[r2SCAN] ZrTaIr6 (P4/mmm): unit-cell edge length a = 5.557 angstrom, lattice constant c = 3.919 angstrom
[r2SCAN] RuB2 (Pmmn), W substituting for Ru, 1 in 8: unit-cell edge length a = 2.883 angstrom, unit cell dimension b = 4.631 angstrom, lattice constant c = 4.055 angstrom, doped-site bond distance d_avg, averaged over the 8 nearest neighbours = 2.224 angstrom, volume change per atom = 0.701 %
[PBEsol] rutile IrO2: unit-cell edge length a = 4.472 angstrom, lattice constant c = 3.153 angstrom [expt.: a = 4.499, c = 3.155 Å (rutile)]
[r2SCAN] Cs2ZnSi (Cmcm, #63), Cd(Zn), 1 in 8: unit-cell edge length a = 11.63 angstrom, unit cell dimension b = 7.935 angstrom, lattice constant c = 6.672 angstrom, doped-site bond distance d_avg, averaged over the 2 nearest neighbours = 2.516 angstrom, volume change per atom = 0.998 %
[r2SCAN] Zr3AlN (Cmcm), Hf substituting for Zr (14-fold site), 5.56% Hf: unit-cell edge length a = 3.368 angstrom, unit cell dimension b = 11.54 angstrom, lattice constant c = 8.974 angstrom, doped-site bond distance d_avg, averaged over the 2 nearest neighbours = 2.277 angstrom, volume change per atom = -0.321 %
[PBEsol] EuMoO4 (C2/c), P substituting for O, 1 in 16: unit-cell edge length a = 7.448 angstrom, unit cell dimension b = 11.87 angstrom, lattice constant c = 5.314 angstrom, ⟨dNN⟩ at the dopant site = 2.172 angstrom, volume change per atom = 5.550 %
[r2SCAN] Y5SnS4 (I4/m, #87), Se(S), 1 in 12: unit-cell edge length a = 9.012 angstrom, lattice constant c = 5.718 angstrom, doped-site bond distance d_avg, averaged over the 6 nearest neighbours = 2.914 angstrom, volume change per atom = 0.795 %
[r2SCAN] Nb7V (I4/mmm, #139): unit-cell edge length a = 4.619 angstrom, lattice constant c = 13.09 angstrom
[r2SCAN] ZrGe2N4 (R3m, #160), In(Ge) (3-fold site), 1 in 8: unit-cell edge length a = 6.093 angstrom, lattice constant c = 15.18 angstrom, doped-site bond distance d_avg, averaged over the 3 nearest neighbours = 2.109 angstrom, volume change per atom = 2.016 %
[r²SCAN+D3(BJ)] ZrTaMo2S8 (Pmm2), Bi substituting for Mo (site 1 of 2), 1 in 4: unit-cell edge length a = 3.428 angstrom, unit cell dimension b = 12.21 angstrom, lattice constant c = 5.826 angstrom, doped-site bond distance d_avg, averaged over the 6 nearest neighbours = 2.686 angstrom, volume change per atom = 5.184 %
[r²SCAN+D3(BJ)] ZrTi2SnS8 (P2/m), Sb substituting for Sn, 1 in 4: unit-cell edge length a = 6.173 angstrom, unit cell dimension b = 3.537 angstrom, lattice constant c = 11.62 angstrom, doped-site bond distance d_avg, averaged over the 6 nearest neighbours = 2.540 angstrom, volume change per atom = 0.137 %
[r²SCAN+rVV10] Ge2Sb4SeTe7 (Pm, #6): unit-cell edge length a = 7.289 angstrom, unit cell dimension b = 4.221 angstrom, lattice constant c = 14.14 angstrom